amorphous Si3N4 with 4.3×10¹⁴ cm⁻² NH2 and 4.3×10¹⁴ cm⁻² NH, reaction [C2H2N3]* + Ru(EtCp)2 → EtCp* + [C2H2N3]Ru(EtCp) (Ru(EtCp)2 = bis(ethylcyclopentadienyl)ruthenium) at a full inhibitor layer of 1,2,4-triazole (bound by triazole + NH2* → C2H2N3* + NH3; 3.4 per nm²), surface cell area 1.16 nm²; ωB97M-V//r2SCAN+rVV10 (remark: not checked against measurements; from a constrained structure, not a true saddle; its edge-sharing tetrahedra may be unusually reactive; one patch of a glass that a learned potential made; the slab has a lower form); transition-state energy (relative to the separated reactants) 4.19 eV; activation barrier (from the adsorbed state) 5.20 eV
clean Ru(0001) surface, reaction Ru(C6H6)(chd) → Ru(chd)* + C6H6* (Ru(C6H6)(chd) = (benzene)(1,3-cyclohexadiene)ruthenium) at a full inhibitor layer of acetic acid (bound by AcOH → C2H3O2* + ½ H2; 7.6 per nm²), less one molecule per cell,, surface cell area 1.57 nm²; rev-vdW-DF2//r2SCAN+rVV10 (remark: not checked against measurements; a structure isn't fully relaxed; a surface atom is drawn up, over an unknown barrier; from a constrained structure, not a true saddle; its electronic state is in doubt); transition-state energy (relative to the separated reactants) 6.72 eV; activation barrier (from the adsorbed state) 7.16 eV; shift of the transition-state energy by the inhibitor (inhibited less uninhibited surface, each at its best site) 9.27 eV
clean Cu(111) surface, reaction [I]* + Hf(NMe2)4 → NMe2* + [I]Hf(NMe2)3 (Hf(NMe2)4 = tetrakis(dimethylamido)hafnium) at a full inhibitor layer of iodoethane (bound by EtI → C2H5* + I*; 2.7 per nm²), less one molecule per cell,, surface cell area 1.48 nm²; rev-vdW-DF2//r2SCAN+rVV10 (remark: not checked against measurements); transition-state energy (relative to the separated reactants) 0.33 eV; activation barrier (from the adsorbed state) 1.24 eV; reaction energy (from the separated reactants to the adsorbed products) -0.08 eV; reaction energy (from the separated reactants to the separated products) 0.64 eV
amorphous SiO2 with 4.1×10¹⁴ OH/cm², reaction [C11H19O2]* + HfCl4 → Cl* + [C11H19O2]HfCl3 at a full inhibitor layer of 2,2,6,6-tetramethyl-3,5-heptanedione (enol) (bound by Hthd + OH* → C11H19O2* + H2O; 1.4 per nm²), surface cell area 1.45 nm²; rev-vdW-DF2//r2SCAN+rVV10 (remark: not checked against measurements; an unconfirmed saddle; one patch of a glass that a learned potential made; the reference layer relaxed to a lower form; the slab has a lower form); transition-state energy (relative to the separated reactants) 1.45 eV; activation barrier (from the adsorbed state) 2.27 eV
clean W(110) surface, reaction HfCl4 → HfCl3* + Cl* at a full inhibitor layer of trichloro(propyl)silane (bound by Si(nPr)Cl3 → SiC3H7* + 3 Cl*; 1.3 per nm²), less one molecule per cell,, surface cell area 1.48 nm²; rev-vdW-DF2//r2SCAN+rVV10 (remark: not checked against measurements); transition-state energy (relative to the separated reactants) -2.47 eV; activation barrier (from the adsorbed state) 0.26 eV; shift of the transition-state energy by the inhibitor (inhibited less uninhibited surface, each at its best site) 0.15 eV; reaction energy (from the separated reactants to the adsorbed products) -2.77 eV
amorphous HfO2 with 6.7×10¹⁴ OH/cm², reaction [C4H10O3P]H* + HfCl4 → [C4H10O3P]HfCl3* + HCl at a full inhibitor layer of butylphosphonic acid (bound by BuPO3H2 + OH* → PC4H10O3* + H2O; 3.3 per nm²), surface cell area 1.19 nm²; rev-vdW-DF2//r2SCAN+rVV10 (remark: not checked against measurements; an unconfirmed saddle; one patch of a glass that a learned potential made); transition-state energy (relative to the separated reactants) -0.47 eV; activation barrier (from the adsorbed state) 0.47 eV
amorphous Al2O3 with 7.2×10¹⁴ OH/cm², reaction O-H* + Mo(PhEt)2 → O-Mo(PhEt)(PhEt·H)* (Mo(PhEt)2 = bis(ethylbenzene)molybdenum) at a full inhibitor layer of acetic acid (bound by AcOH + OH* → C2H3O2* + H2O; 5.4 per nm²), less one molecule per cell,, surface cell area 1.11 nm²; optB88-vdW//r2SCAN+rVV10 (remark: not checked against measurements; a surface atom is drawn up, over an unknown barrier; an unconfirmed saddle; one patch of a glass that a learned potential made; the reference layer relaxed to a lower form; the slab has a lower form); transition-state energy (relative to the separated reactants) 1.63 eV; activation barrier (from the adsorbed state) 2.58 eV; shift of the transition-state energy by the inhibitor (inhibited less uninhibited surface, each at its best site) 1.60 eV
clean Mo(110) surface, reaction Mo-[C3H7Si]* + MoCl5 → Mo-MoCl4* + [C3H7Si]Cl at a full inhibitor layer of trichloro(propyl)silane (bound by Si(nPr)Cl3 → SiC3H7* + 3 Cl*; 2.0 per nm²), surface cell area 1.54 nm²; rev-vdW-DF2//r2SCAN+rVV10 (remark: not checked against measurements; a higher saddle may lie on the way; from a constrained structure, not a true saddle); transition-state energy (relative to the separated reactants) -0.67 eV; activation barrier (from the adsorbed state) 1.05 eV
clean (100)-oriented TiN surface, reaction [C4H7O]* + Mo(PhEt)2 → [C4H7O]Mo(PhEt)* + PhEt (Mo(PhEt)2 = bis(ethylbenzene)molybdenum) at a full inhibitor layer of butanal (bound by butanal → C4H7O* + ½ H2; 5.6 per nm²), less one molecule per cell,, surface cell area 1.78 nm²; r2SCAN+rVV10 (remark: not checked against measurements; from a constrained structure, not a true saddle; the true top may be higher); transition-state energy (relative to the separated reactants) 0.53 eV; activation barrier (from the adsorbed state) 1.45 eV